Simulation summary

1. SnS₂ (stannic sulfide) (I4₁/amd), Br-on-S substitution (Br_S), substituted fraction x = 1/16: PET-OMAD-S (machine-learned potential) substitution energy -0.47 eV
2. Janus PtSSe, two-dimensional crystal, 2-layer stack: rev-vdW-DF2 (remark: doubtful) ionization potential (IP) 6.06 eV
3. Ga₄AlPAs₄(100) surface (Imm2), 4.0 Å thin film: PBEsol+D3 (remark: doubtful: the k-points may have missed a band edge, or a crossing of bands) E_vac − E_CBM 3.54 eV
4. ZrGeO₄ (zirconium orthogermanate), (001)-oriented film, approximately 10 Å thick, with Se on the outermost O sites: DFT-PBEsol computed smallest direct gap 0.760 eV
5. KNa₃Ta₂Nb₂O₁₂ (P4̄m2): SevenNet-l3i5+D3(BJ) (machine-learned potential) (remark: doubtful: the cell and its end members may not have kept one structure) E_mix (ref. K₂TaNbO₆ and Na₂TaNbO₆, both Fm3̄m) 0.198 meV/atom
6. TiZrNTe2, Hf substituting for Zr in a sheet, 1 in 7: DFT-PBEsol (remark: doubtful) work function 4.45 eV
7. ordered PbS₀.₅Se₀.₅(110) surface (P4mm), 9.2 Å thin film: PET-OMAD-S (machine-learned potential) surface energy σ 0.28 J m-2
8. rutile vanadium(IV) oxide, F-on-O substitution (F_O), 25% F-doped: HSE06+D3(BJ)-ATM total magnetization of the cell 3 μ_B, maximum local spin moment 1.408 μ_B
9. CsCl-type caesium bromide(110) surface (Pm3̄m), 9.0 Å thin film: SevenNet-0 (machine-learned potential) surface energy σ 0.10 J m-2
10. Hf3ZrS4Se4 (Pm), sheet, 1 layer: DFT (LDA) ionization potential (IP) 5.97 eV
11. K₂Ga₃ (I4/mmm), neutral K vacancy (V_K) (16-fold site), 30-atom cell, K-rich growth conditions: PET-OMAD-S (machine-learned potential) energy of formation 0.46 eV
12. PdTa₂Se₅, neutral antisite Pd on the Se sublattice (Pd_Se) (next to 3 Ta) in a sheet, calculated in a cell of 32 atoms: DFT-PBEsol (remark: doubtful) work function 4.97 eV
13. MgNiH₂ (P4/mmm), neutral Ni vacancy (V_Ni), biaxially strained by +1% in the (001) plane (ordered-cell indices), supercell of 32 atoms: DFT-PBEsol avg. 1NN radial relaxation around the defect (+ outward, − inward) 0.064 angstrom, largest displacement of a host atom 0.158 angstrom
14. TiIrO₄ (Cmmm): DFT (LDA) DOS near E_F (about ±0.4 eV) 0.357 states/eV per atom
15. Bi₂InSbTe₃Se₃ (Cm): PET-OMat-S+D3(BJ) (machine-learned potential) bulk modulus B 37 GPa
16. 1T-tantalum disulphide (P3̄m1), Br-on-S substitution (Br_S), substituted fraction x = 1/18: r²SCAN+D3(BJ) DOS near E_F (about ±0.4 eV) 0.333 states/eV per atom
17. MnP-type iron(III) phosphide(100) surface, 7.6 Å thin film: DFT-PBEsol (remark: not the ground state) surface energy σ 2.93 J m-2
18. YInScAlO₆ (R3), Sn-on-Al substitution (Sn_Al), substituted fraction x = 1/4: optB88-vdW (remark: doubtful: it includes the strain energy of another functional's geometry) substitution energy 6.08 eV
19. Mg₆ZnO₇ (R3̄m): PBEsol+D3 computed largest spacing between adjacent energy levels near the Fermi level 3.321 eV, computed HOMO-LUMO gap 3.321 eV
20. 4H-carborundum(101̄0) surface (P6₃mc), H-terminated 10.7 Å slab: DFT-PBE slab thickness between the outermost non-H nuclei 9.819 angstrom, minimum interatomic distance excluding H atoms 1.887 angstrom
21. WMoN2 (P3m1), (11-20) surface, 8.7 Å film: DFT-PBE work function 3.95 eV
22. TiTaSi4 (P2/c), (001) surface, 8.3 Å film: DFT-PBEsol surface energy σ 2.69 J m-2
23. Ga₂Cu, (110)-oriented film, approximately 10 Å thick, with In on the outermost Ga sites: DFT (LDA) DOS near E_F (about ±0.2 eV) 0.317 states/eV per atom
24. TiGeSi(001) surface (C2/c), 4.4 Å thin film: MACE-MPA-0 (machine-learned potential) surface energy σ 1.47 J m-2
25. Mg₂CdHg₃S₆ (Cm): DFT-PBEsol formation enthalpy -0.68 eV atom⁻¹
26. WRh3 (P63/mmc), (0001) surface, 8.8 Å film: WC DOS near E_F (about ±0.2 eV) 1.152 states/eV per atom
27. Sc₃In₂AlN₆ (C2/m): PET-MAD-S 1.6 (machine-learned potential) volume 11.2 Å³ per atom
28. WMoSSe₃ (P3m1), In-on-Mo substitution (In_Mo), substituted fraction x = 1/4: DFT (LDA) (remark: doubtful) computed largest spacing between adjacent energy levels near the Fermi level 0.437 eV
29. GaAlNP(112̄0) surface (R3m), 5.1 Å thin film: DFT-PBEsol average nearest-neighbor distance ⟨d_NN⟩ 1.916 angstrom, distance between the top and bottom atomic planes of the slab 4.115 angstrom, shortest interatomic distance 1.714 angstrom
30. PtNiGe₂(010) surface (P2₁/m), 7.2 Å thin film: DFT-PBE DOS near E_F (about ±0.2 eV) 0.516 states/eV per atom
31. MgTaNbO₆(100) surface (P4₂nm), 7.2 Å thin film: DFT-PBE average nearest-neighbor distance ⟨d_NN⟩ 1.919 angstrom, distance between the top and bottom atomic planes of the slab 6.890 angstrom, shortest interatomic distance 1.800 angstrom
32. ZrSn₂PtSe₈ (P2/m), two-dimensional crystal, 2-layer stack: PBE+D3(BJ) cleaving energy 0.38 J m-2